Compound & System & Theory & Remark & Mean ΔE_r per molecule [eV] \\
\hline
amorphous HfO2 with 6.7 OH per nm² & full inhibitor layer of CF3C2H4SH (bound by CF3C2H4SH + OH* → C3H4SF3* + H2O), 1.19 nm² cell, 3.3 molecules per nm² & HSE06-D3(BJ)//r²SCAN+rVV10 & r2SCAN+rVV10 missed its lab check on layers' densities and losses; one patch of a glass that a learned potential made & -0.33 \\